Computed values

Task: estimate the MS-PBEl result for C substituting for N (next to 6 Nb) in TiNb2N3 (space group P-6m2) (1 in 12).
Answer: density of states within about 0.4 eV of the Fermi energy 0.505 states/eV per atom

Q: What does LDA give for the (11-20) surface of MoNiCu (space group P-6m2) (10.2 Å film) (remark: doubtful: it includes the strain energy of another functional's geometry)?
A: The specific surface energy is 3.02 J/m2.

Task: estimate the HSE06+D3(BJ) result for Cd_V in 1T-S2V (1/9 substitution).
Answer: density of states within about 0.4 eV of the Fermi energy 0.143 states/eV per atom, electron spin polarization in an energy window around EF 57.68 %, total magnetization of the cell 6.026 Bohr magnetons and largest single-site spin moment (m_max) 1.158 Bohr magnetons

Task: estimate the r2SCAN+SOC result for V_Sn^{0} (14-fold site) in tetragonal Nb4Sn3 (space group I4/mmm) (supercell size: 35 atoms).
Answer: density of states within about 0.4 eV of the Fermi energy 0.595 states/eV per atom

Task: estimate the BEEF-vdW result for V_Ni^{0} in tetragonal Ni2Si2Ti (space group I4/mmm) (25-atom supercell, referenced to the pure elements) (remark: doubtful: it includes the strain energy of another functional's geometry).
Answer: defect formation energy 1.07 eV

Task: estimate the optB88-vdW result for a sheet of monoclinic Cl4NaOTa (space group C2/m) (2-layer stack) (remark: doubtful: the cells may differ in a second way, such as a distortion that only some of them made, so their differences needn't come from the stated change).
Answer: cleavage energy 0.32 J/m2

Q: What does r2SCAN give for a neutral Al-on-Ir antisite in Hf2IrAl3 (space group P63/mmc) (36-atom cell, from the pure elements)?
A: The defect formation energy is 1.69 eV.

Q: What does HSE06 give for a (100)-oriented tetragonal AlGa2Zr surface (space group I-4m2) (7.7-Å-thick slab)?
A: The density of states within about 0.2 eV of the Fermi energy is 0.400 states/eV per atom.

Task: estimate the PBEsol result for the (110) surface of Ir3Co4Pt (space group P4mm) (7.5 Å film).
Answer: specific surface energy 2.91 J/m2

Q: What does HSE06 give for orthorhombic AuIr13Rh2 (space group Pmma) (pair arrangement: intermediate)?
A: The density of states within about 0.4 eV of the Fermi energy is 0.668 states/eV per atom.

Task: estimate the r2SCAN result for V_Ra^{0} in orthorhombic Ag2RaSe4Sn (space group I222) (supercell size: 32 atoms).
Answer: mean outward displacement of first-shell atoms from the defect site 0.005 angstrom and max. displacement of host atoms 0.342 angstrom

Task: estimate the r2SCAN result for a (100)-oriented orthorhombic BCr surface (4.3-Å-thick slab).
Answer: theoretical band gap 0.00 eV
Experiment gives bulk BCr (orthorhombic, Bf type, Cmcm) a band gap of 0 eV (metallic, no gap).

Task: estimate the OFR2 result for Mo substituting for Nb in InNbO4 (space group P2/c) (1 in 4).
Answer: total magnetization of the cell 1 Bohr magnetons and largest single-site spin moment (m_max) 0.739 Bohr magnetons

Task: estimate the HSEsol+SOC result for a (001)-oriented CdGeO3 perovskite surface (10.5-Å-thick slab).
Answer: theoretical Eg (direct) 2.702 eV

Q: What does LDA give for Te_Se (site 3 of 4) in monoclinic Se2Si (space group P2_1/c) (1/32 substitution) (remark: doubtful: it includes the strain energy of another functional's geometry)?
A: The substitution energy E_sub is 0.69 eV.

Q: What does BEEF-vdW give for rhombohedral Au2Co3Ta2 (space group R-3m)?
A: The theoretical band gap is 0.00 eV.

Task: estimate the HSE03 result for a sheet of trigonal MnS2 (space group P-3m1) (number of layers: 1).
Answer: magnetization M 1.00 μB per atom

Task: estimate the MS-PBEl result for a (100)-oriented tetragonal AgAuH6Rb2 surface (space group I4/mmm) (8.7-Å-thick slab) (remark: doubtful: it includes the strain energy of another functional's geometry).
Answer: specific surface energy 0.10 J/m2

Q: What does PBEsol give for triclinic CCs6P5Pt3 (space group P1) (pair arrangement: intermediate)?
A: The E_int of the pair (< 0 for attraction) is -0.515 eV.

Task: estimate the r2SCAN result for tetragonal AsBa2H (space group P4/nmm).
Answer: average volume per atom 28.8 Å3/atom

Task: estimate the SCAN+rVV10 result for a (100)-oriented tetragonal CdSSe2Zn2 surface (space group I-4m2) (10.0-Å-thick slab).
Answer: theoretical band gap 1.87 eV

Task: estimate the MACE-MPA-0 (machine-learned potential) result for tetragonal Co4Sb2Sc (space group P4_2/mnm).
Answer: wavenumber of the lowest-lying optical phonon at the Brillouin zone centre (negative if imaginary) 47.30 cm⁻¹

Q: What does LDA give for CsTlTe (space group P3m1)?
A: The B0 is 20 GPa.

Q: What does PBEsol give for a (100) film of As2CaCo4 (thickness ≈ 14 Å, indices referred to the ordered cell)?
A: The density of states within about 0.2 eV of the Fermi energy is 1.051 states/eV per atom, the electron spin polarization in an energy window around EF is -11.09 % and the largest single-site spin moment (m_max) is 1.359 Bohr magnetons.

Q: What does BEEF-vdW give for a (11-20)-oriented hexagonal Co4NiPd surface (space group P-6m2) (6.3-Å-thick slab)?
A: The magnetization M is 1.36 μB per atom.

Q: What does rev-vdW-DF2 give for orthorhombic SSeW (space group Pnnm)?
A: The strong optical absorption onset E_onset at 10 μm⁻¹ is 1.931 eV, the optical reflectivity at a wavelength of 589 nm is 42.20 %, the index of refraction n for 589 nm light is 4.629, the k at 589 nm is 0.592, the index of refraction n for 193 nm light is 1.800 and the k at 193 nm is 2.359.

Q: What does r2SCAN give for V_O^{0} (site 1 of 3) in monoclinic IrO5SrZn (space group C2/c) (32-atom supercell, referenced to the pure elements) (remark: doubtful)?
A: The defect formation energy is 2.69 eV.

Q: What does BEEF-vdW give for a (100)-oriented orthorhombic CTi2 surface (space group Pnma) (19.8-Å-thick slab) (remark: doubtful: it includes the strain energy of another functional's geometry)?
A: The specific surface energy is 2.58 J/m2.

Q: What does MACE-MPA-0 (machine-learned potential) give for monoclinic AlAs2GaIn4P4 (space group Cm)?
A: The polycrystalline P-wave velocity is 4.846 km s⁻¹, the speed of sound (shear waves, polycrystal) is 2.527 km s⁻¹ and the Debye temperature from elastic wave velocities is 285.8 K.

Q: What does sX-LDA give for a (100)-oriented orthorhombic ordered AlP0.5As0.5 surface (space group Pca2_1) (10.2-Å-thick slab)?
A: The theoretical band gap is 1.68 eV.

Q: What does PBEsol give for Co_Pt in orthorhombic AlBiPt2Zr2 (space group Fdd2) (1/8 substitution)?
A: The substitution energy E_sub is 1.79 eV.

Q: What does LDA give for a (100)-oriented tetragonal LiRbSe surface (space group P4/nmm) (6.8-Å-thick slab)?
A: The theoretical band gap is 1.72 eV.